## LuNiIn₂ (Cmcm), under biaxial strain of -1.2% in the (001) plane
r2SCAN results
maximum first-shell In–neighbour separation r_max: 3.340 Å
perpendicular strain ε⊥ along the (001) normal: 1.448 %

## FeIrMnGa (F4̄3m)
PBEsol results
lowest q = 0 optical phonon frequency ν_opt (minus sign if imaginary): 168.8 1/cm

## NbMoAgAl₅ (Pmm2)
PET-OMAD-S (machine-learned potential) results
bulk modulus B0: 129 GPa

## ZrV2Se4Te2 (P3m1), spins ferromagnetic
r2SCAN+rVV10 results
density of electronic states g(E) within roughly 0.4 eV on either side of the Fermi level: 0.588 states/eV per atom
spin polarization near EF: 65.46 %
largest on-site spin moment: 1.504 μ_B

## CaCd2AsSb (P3m1)
optPBE-vdW results
cell volume per atom: 27.4 A^3/atom

## Sc₆PtSe₂ (P6̄2m)
HISS+SOC results
density of electronic states g(E) within roughly 0.2 eV on either side of the Fermi level: 0.705 states/eV per atom

## Hf6PtSn (R-3)
PBEsol results
cell volume per atom: 19.8 A^3/atom

## ordered Mg₀.₂Cd₀.₄Zn₀.₄O (C222)
MACE-MPA-0 (machine-learned potential) results
polycrystalline shear wave velocity: 2.333 km/s
elastic-constant Debye temperature TD: 324.7 K

## CoRhAs₂ (Pmc2₁)
LDA results
density of electronic states g(E) within roughly 0.2 eV on either side of the Fermi level: 0.546 states/eV per atom

## La₃Te₄ (I4̄3d), +2% strain applied along the [110] axis
HSE06 results
remark: doubtful: the result may owe much to the strain of another method's geometry
density of electronic states g(E) within roughly 0.4 eV on either side of the Fermi level: 0.608 states/eV per atom

## Pb₂Sn₃HgTe₆ (C2/m), ε = -2.4% along [010], all other strain components zero
r2SCAN results
remark: doubtful
ΔE vs. the undeformed cell: 4.988 meV/atom

## Ta₂MoMn (Fm3̄m)
HSE06 results
density of electronic states g(E) within roughly 0.2 eV on either side of the Fermi level: 0.640 states/eV per atom
average Fermi velocity: 5.381 10⁵ m/s